First-principles data

Task: estimate the r²SCAN result for Cu diffusion by exchange with a vacancy in Zr [P6_3/mmc] (substituting for Zr, as a complex with a vacant Zr site) (remark: this method missed its lab check on differences between solutes).
Answer: activation energy for diffusion including vacancy formation, thermal equilibrium vacancies 3.07 eV and activation energy for diffusion with a frozen-in vacancy concentration 0.78 eV

Task: estimate the ωB97X-D3(BJ) result for gaseous GaMe2(SMe)⁻ (doublet, anion of: (methanethiolato)dimethylgallium).
Answer: r(Ga-C) (center to ligand) 2.031 Å, r(Ga-S) 2.333 Å, bond angle ∠(C–Ga–C) 113 degrees, smallest C–Ga–S valence angle 105 degrees and largest C–Ga–S bond angle 107 degrees

Task: estimate the PBE0-D3(BJ) result for gaseous CoCp(CO)(SMe2) (remark: a ground state's spin is unsure).
Answer: μ 2.76 D, highest occupied molecular orbital (HOMO) energy -5.10 eV, calculated ΔE_HOMO-LUMO 4.64 eV, ZPE correction to the electronic energy 449.8 kJ/mol, S⦵(298 K) 458 J/(mol K) and calculated harmonic wavenumber of the strongest IR absorption band 2041 cm-1

Task: estimate the ωB97M-V/C-PCM//B3LYP-D4 result for the aqueous cleavage of the Ge-O bond of Ge(OH)3-OSiH3 (a cluster model of SiGe's oxide) by HO2⁻ (keeping its O-O bond) (3 added explicit waters, c(etchant) = 1 mol/L, along the associative path) (remark: this method missed its lab check; the change with temperature is unreliable).
Answer: log₁₀(k_TST/s⁻¹) per bond (80 °C, [etchant] = 1 M) 5.5

Q: What does HSE06 give for tetragonal (P42/nmc) HfO2 with Al on 12.5% of the cation sites and compensating vacancies on 3.12% of the O sites, with the dopants clustered on neighbouring sites (stress-free, Hf28Al4O62 cell) (remark: not checked against measurements; the tetragonal cell is distorted, and is tetragonal only on average)?
A: The pseudocubic lattice parameter, shortest axis is 5.038 Å, the intermediate pseudo-cubic cell parameter is 5.054 Å and the long-axis lattice parameter of the pseudocubic cell is 5.225 Å.

Task: estimate the optB88-vdW//rev-vdW-DF2 result for cyclo[CH2CH2CH2CHCHCH] adsorbed on Rh(111) (remark: the same calculation in rev-vdW-DF2 missed its lab check).
Answer: formation energy referenced to gas-phase CH4 and H2 3.89 eV

Task: estimate the B2GP-PLYP-D3(BJ)//ωB97X-D3(BJ) result for gaseous CoI(CO)3 (name: tricarbonyliodocobalt) (remark: not checked against measurements; a ground state's spin is unsure).
Answer: vertical ionization energy 8.44 eV and first adiabatic ionization energy 8.66 eV

Task: estimate the HSE06 result for a Li substitutional on Hf in monoclinic HfO2 (spin magnetic moments of 3 and 2 μB in charge states +2 and +1, respectively) (remark: the same atoms are lower as another defect; the spin is unsure; the host also self-traps holes; from an extrapolated curve; such barriers missed their lab check, and real ones can be far lower).
Answer: Eb,p (classical, CC diagram, q = +1 before capture) 0.16 eV and Marcus hole-capture barrier, q = +1 0.17 eV

Q: What does r²SCAN+rVV10 give for the reaction Ru(dmbd)(CO)3 → Ru(dmbd)(CO)2* + CO (Ru(dmbd)(CO)3 = tricarbonyl(2,3-dimethylbutadiene)ruthenium) at a full inhibitor layer of acetic acid (bound by AcOH + NH2* → C2H3O2* + NH3; 4.3 per nm²) on a-Si3N4 with 4.3 NH2/nm² and 4.3 NH/nm² (in-plane cell area 1.16 nm²) (remark: not checked against measurements; its edge-sharing tetrahedra may be unusually reactive; one patch of a glass that a learned potential made; the slab has a lower form)?
A: The E(separated products) − E(separated reactants) is 1.96 eV.

Task: estimate the HISS result for near-interfacial V_O in an amorphous HfO2/InGa3Zn2O8 bilayer, both layers amorphous (distance to interface 1 = 4.4 Å, in a-HfO2, Hf coordination number 3) (remark: one site in one model; one charge is only metastable; the defect moves or rebonds away from this site; a lower structure may be missing; the same calculation in HSE06 missed its lab check).
Answer: +2/+1 trap level above the valence band edge of amorphous InGa3Zn2O8 6.39 eV and +2/0 trap level above the valence band edge of amorphous InGa3Zn2O8 5.83 eV

Q: What does r²SCAN give for Mn on Ru's site at the top of the slip by 1/3[-12-10] on (10-10) in Ru [P63/mmc]?
A: The local magnetic moment on Mn in the site adjacent to the fault plane is 3.43 μB and the magnetic moment of Mn far from the fault is 3.10 μB.

Task: estimate the r²SCAN result for an In atom (with a share of the trapped electrons; neighbours O at 2.19, 2.29, 2.36 and 2.45 Å; nearest metal Zn at 2.55 Å; 2.69 Å from the defect) at interstitial H (charge -1; as a hydroxyl; nearest metals Zn at 2.5 Å, In at 2.7 Å, Ga at 2.7 Å, Ga at 2.9 Å and Ga at 3.0 Å) in amorphous In-Ga-Zn-O (In:Ga:Zn = 2:1:2) (remark: a learned potential made the glass; it may ionize in a larger cell; metals trap two of the electrons, and in HSE06 such forms are almost never as stable as charge +1; includes a lasting rearrangement of the glass).
Answer: Δns in the atomic sphere relative to the same atom without the defect 0.23